Computed values

r2SCAN predicts that Ca<sub>2</sub>Al<sub>3</sub>Si (R-3m) has a ρ<sub>calc</sub> of 2.60 g/cm^3, an energy above the convex hull of competing phases of 33 meV/atom, a cohesive energy per atom of 3.64 eV/atom and a density of states at the Fermi energy of 0.38 per eV per atom. r2SCAN+rVV10 predicts that Hg<sub>2</sub>SbF<sub>6</sub> (Cmmm) has a ρ<sub>calc</sub> of 6.88 g/cm^3, a cohesive energy per atom of 3.10 eV/atom and a density of states at the Fermi energy of 0.048 per eV per atom. r2SCAN+rVV10 gives KAuMoO<sub>4</sub> (C2/c) a ρ<sub>calc</sub> of 5.13 g/cm^3, an energy above the convex hull of competing phases of 114 meV/atom and a cohesive energy per atom of 4.86 eV/atom. When CsLuCdTe3 (Cmcm) is measured, the density is 6.106 g/cm³ (orthorhombic, X-ray density). r2SCAN+rVV10 predicts that CsLuCdTe3 (Cmcm) has a ρ<sub>calc</sub> of 6.16 g/cm^3, an energy above the convex hull of competing phases of -13 meV/atom and a cohesive energy per atom of 3.61 eV/atom.